We ran PET-OMat-S (machine-learned potential) on a (11-20)-oriented surface of strontium zinc antimonide SrZn2Sb2 in P-3m1, #164 (6.8 Å thick) and found that its surface energy per unit area is 0.4 J m-2. We ran DFT-PBEsol on a (110)-oriented surface of orthorhombic tridymite (SiO2) in C222_1, #20 (13.0 Å thick) and found that its surface energy per unit area is 1.8 J m-2. Measurements on SiO2 (amorphous) find a mean surface energy of 0.259 J/m² (296 K, surface enthalpy, dried precipitated silica gel, heat of solution calorimetry). When the (11-20) surface of Ga2CO in P3m1 (9.9 Å film) is calculated with MACE-MPA-0 (machine-learned potential), the surface energy per unit area is 0.7 J m-2. We ran DFT-PBEsol on a (010)-oriented surface of rammelsbergite (NiAs2) in Pnnm, #58 (8.6 Å thick) and found that its surface energy per unit area is 1.1 J m-2. When a (100)-oriented surface of ordered In0.4Ga0.6Sb in Imm2, #44 (6.7 Å thick) is calculated with DFT-r2SCAN, the surface energy per unit area is 0.5 J m-2. When a (010)-oriented surface of niobium vanadium oxide NbVO5 in Cm, #8 (9.3 Å thick) is calculated with SevenNet-l3i5 (machine-learned potential), the surface energy per unit area is 0.5 J m-2. When the (100) surface of IrPtGe2 in Pmn21 (3.6 Å film) is calculated with DFT (LDA), the surface energy per unit area is 1.4 J m-2. When a (001)-oriented surface of RuCo intermetallic in P2/m, #10 (19.1 Å thick) is calculated with DFT-PBE, the surface energy per unit area is 2.3 J m-2. When a (110)-oriented surface of half-Heusler YPtSb (13.8 Å thick) is calculated with LAK (remark: doubtful: it includes the strain energy of another functional's geometry), the surface energy per unit area is 1.1 J m-2. We ran DFT-r2SCAN on a (001)-oriented surface of cubic ScN (4.5 Å thick) (remark: doubtful: it includes the strain energy of another functional's geometry) and found that its surface energy per unit area is 1.4 J m-2. When a (100)-oriented surface of tantalum oxide Ta2O5 in Cmmm, #65 (9.7 Å thick) is calculated with DFT-PBEsol (remark: doubtful: it includes the strain energy of another functional's geometry), the surface energy per unit area is 0.8 J m-2. We ran PBE+D3(BJ) on a (11-20)-oriented surface of gallium aluminum carbide Ga2Al2C3 in R-3m, #166 (5.0 Å thick) (remark: doubtful: it includes the strain energy of another functional's geometry) and found that its surface energy per unit area is 2.0 J m-2. When a (111)-oriented surface of cubic Mg2Sn (7.8 Å thick) is calculated with SevenNet-l3i5 (machine-learned potential), the surface energy per unit area is 0.4 J m-2. When the (10-10) surface of alpha-Zr in P63/mmc (13.8 Å film) is calculated with DFT-PBEsol, the surface energy per unit area is 1.8 J m-2. Experiment gives Zr (α (hcp), P63/mmc) a mean surface energy of 1.9 J/m². When a (111)-oriented surface of PtAg3 intermetallic in Pm-3m, #221 (6.9 Å thick) is calculated with DFT-PBE (remark: doubtful: it includes the strain energy of another functional's geometry), the surface energy per unit area is 0.9 J m-2. We ran PET-OMat-S (machine-learned potential) on a (001)-oriented surface of LaNiBN in P4/nmm, #129 (14.9 Å thick) and found that its surface energy per unit area is 0.7 J m-2. We ran SevenNet-l3i5 (machine-learned potential) on a (001)-oriented surface of ruthenium oxide RuO2 in P4_2/mnm, #136 (6.2 Å thick) and found that its surface energy per unit area is 1.9 J m-2. When a (100)-oriented surface of titanium silicide TiSi in Cmmm, #65 (9.1 Å thick) is calculated with DFT-PBEsol (remark: doubtful: it includes the strain energy of another functional's geometry), the surface energy per unit area is 1.9 J m-2. We ran PBE+D3 on a (11-20)-oriented surface of ordered Mg0.5Hg0.5Se in P3m1, #156 (8.5 Å thick) (remark: doubtful: it includes the strain energy of another functional's geometry) and found that its surface energy per unit area is 0.4 J m-2. When the (11-20) surface of VSi3C4 in P3m1 (4.7 Å film) is calculated with DFT-PBE, the surface energy per unit area is 2.4 J m-2. We ran PBE+D3 on a (10-10)-oriented surface of AuCuSn2 intermetallic in P-3m1, #164 (11.0 Å thick) (remark: doubtful: it includes the strain energy of another functional's geometry) and found that its surface energy per unit area is 1.0 J m-2. When a (010)-oriented surface of iron nickel boride FeNiB2 in Pmc2_1, #26 (11.7 Å thick) is calculated with PET-OMat-S (machine-learned potential), the surface energy per unit area is 2.3 J m-2. We ran PET-MAD-S 1.6+D3(BJ) (machine-learned potential) on a (11-20)-oriented surface of ordered Cd0.2Zn0.8Se in R3m, #160 (6.1 Å thick) and found that its surface energy per unit area is 0.6 J m-2. When the (010) surface of HfTiSiGe in Pm (9.2 Å film) is calculated with DFT-PBEsol, the surface energy per unit area is 1.8 J m-2. We ran DFT-PBEsol on the (100) surface of Nb2AsP in Imm2 (8.4 Å film) and found that its surface energy per unit area is 2.7 J m-2. When a (110)-oriented surface of Ni2InSn intermetallic in Fm-3m, #225 (9.0 Å thick) is calculated with vdW-DF-C09, the surface energy per unit area is 1.1 J m-2. We ran DFT-PBE on a (11-20)-oriented surface of ordered Zr0.5Ti0.5N in P-6m2, #187 (4.6 Å thick) and found that its surface energy per unit area is 2.4 J m-2. When a (11-20)-oriented surface of 2H-AlN (9.4 Å thick) is calculated with vdW-DF-C09, the surface energy per unit area is 2.8 J m-2. We ran r2SCAN+D3(BJ) on a (0001)-oriented surface of Cu3Sn intermetallic in P6_3/mmc, #194 (4.3 Å thick) (remark: doubtful: it includes the strain energy of another functional's geometry) and found that its surface energy per unit area is 1.4 J m-2. When the (010) surface of TiTaW2 in Cmm2 (4.5 Å film) is calculated with DFT-PBE (remark: doubtful: it includes the strain energy of another functional's geometry), the surface energy per unit area is 2.7 J m-2. When a (100)-oriented surface of KNa2AsO4 in I-42m, #121 (5.7 Å thick) is calculated with DFT-r2SCAN, the surface energy per unit area is 0.5 J m-2. We ran PET-OMat-S (machine-learned potential) on a (001)-oriented surface of tungsten molybdenum silicide W2MoSi6 in C222, #21 (6.6 Å thick) and found that its surface energy per unit area is 1.8 J m-2.